Simulation summary

MnFeTe2 in P-3m1 by MACE-MPA-0 (machine-learned potential) => shear modulus (VRH average) 31.12 GPa, VRH Young's modulus 75.74 GPa, second-order elastic constant C11 84.36 GPa, second-order elastic constant C12 23.16 GPa, second-order elastic constant C13 29.11 GPa, second-order elastic constant C33 70.65 GPa
TaNb2VP4 in Cm by SevenNet-l3i5 (machine-learned potential) => shear modulus (VRH average) 94.38 GPa, VRH Young's modulus 243.8 GPa, frequency of the highest optical mode at Γ in the computed cell 386.6 cm⁻¹, E_mix (ref. TaNb3P4 and TaV3P4, both Cm) 13.45 meV per atom
beta-mercury(II) sulfide by LDA (remark: doubtful) => shear modulus (VRH average) 14.54 GPa, VRH Young's modulus 40.58 GPa, second-order elastic constant C11 74.21 GPa, second-order elastic constant C12 60.43 GPa, second-order elastic constant C44 23.83 GPa, ν_H 0.396 [experimental value: C11 81.3 GPa (β, 300 K), C12 62.2 GPa (β, 300 K), C44 26.4 GPa (β, 300 K)]
Ge4S2SeTe in Pm by rVV10 => shear modulus (VRH average) 15.36 GPa, VRH Young's modulus 38.86 GPa, ν_H 0.265